Calculated properties

Formula & Case & Method & Remark & Result \\
\hline
sphalerite-type Al0.75Sc0.25N with Ga occupying 33.3% of the cation sublattice & 0 GPa, Al20Ga16Sc12N48 quasirandom supercell, single configuration & HSE06 on r2SCAN+rVV10 geometries & this method missed its lab check & computed energy band gap (counting any defect levels) 4.20 eV \\
rock salt Al0.67Sc0.33N with La on 4.17% of the cation sites & stress-free, one quasi-random Al30Sc16La2N48 cell & HSE06 on r2SCAN+rVV10 geometries & this method missed its lab check & computed energy band gap (counting any defect levels) 2.19 eV \\
perovskite compound SrTiO3 & (111) epitaxy on SrRuO3, misfit fully accommodated elastically, film symmetry Cc & DD-PBE0 on r2SCAN+rVV10 geometries & not checked against measurements & computed energy band gap 3.45 eV \\
antipolar orthorhombic (Pbca) Hf0.5Zr0.5O2 co-doped with 3.12 cat.% La and 3.12 cat.% Ta & 0 GPa, Hf15Zr15LaTaO64 quasirandom supercell, single configuration & r2SCAN meta-GGA & not checked against measurements & computed energy band gap (counting any defect levels) 4.14 eV \\
Mg-substituted wurtzite ZnO (16.7% cation-site substitution) & (0001) thin film under -1% biaxial strain, one quasirandom Zn40Mg8O48 supercell & r2SCAN+rVV10 & the same calculation in HSE06 missed its lab check & computed energy band gap (counting any defect levels) 1.61 eV \\
wurtzite Al0.67Sc0.33N with In on 12.5% of the cation sites & stress-free, one quasi-random Al26Sc16In6N48 cell & HSE06 on r2SCAN+rVV10 geometries & this method missed its lab check & computed energy band gap (counting any defect levels) 4.09 eV \\
polar Pca2₁ phase of HfO2 with 12.5 cat.% Y and 12.5 cat.% Nb & unstressed, one Hf24Y4Nb4O64 SQS, uniform polarization inversion, polar → tetragonal → reversed polar & HSE06 on r2SCAN+rVV10 geometries & - & computed energy band gap (at the transition state) 4.71 eV \\
tetragonal P42/nmc HfO2 with Sc substituting 6.25% of the cation sites and charge-compensating vacancies on 1.56% of the O sites & epitaxial constraint: polar phase (111), biaxial strain -3%, orientation of lowest energy for this phase, 1 SQS, Hf30Sc2O63 & DFT (PBEsol) & not checked against measurements; the tetragonal cell is distorted, and is tetragonal only on average & computed energy band gap (counting any defect levels) 3.86 eV \\
polar orthorhombic (Pca21) Hf0.5Zr0.5O2 with La on 6.25% of the cation sites and compensating vacancies on 1.56% of the O sites & (001) film at -3% biaxial strain, one quasi-random Hf15Zr15La2O63 cell, uniform polarization reversal through the tetragonal structure & HSE06 on r2SCAN+rVV10 geometries & the tetragonal structure is distorted & computed energy band gap (at the transition state) 5.41 eV \\
polar orthorhombic Hf0.5Zr0.5O2 (space group 29) with cation-site Ga at 6.25% and compensating O vacancies on 1.56% of the O sublattice & (001) thin film under -2% biaxial strain, one quasirandom Hf15Zr15Ga2O63 supercell & HSE06 on r2SCAN+rVV10 geometries & not checked against measurements & computed energy band gap (counting any defect levels) 5.27 eV \\
Al0.83Sc0.17N, layered hexagonal, buckling suppressed by constraint, La dopant on 4.17% of cation sites & 0 GPa, Al38Sc8La2N48 quasirandom supercell, single configuration & HSE06 on r2SCAN+rVV10 geometries & this method missed its lab check & computed energy band gap (counting any defect levels) 3.47 eV \\
monoclinic Hf0.5Zr0.5O2, space group P21/c, with Ge on 3.12% and Ti on 3.12% of cation sites & 0 GPa, Hf15Zr15GeTiO64 quasirandom supercell, single configuration & r2SCAN+rVV10 & not checked against measurements & computed energy band gap (counting any defect levels) 3.41 eV \\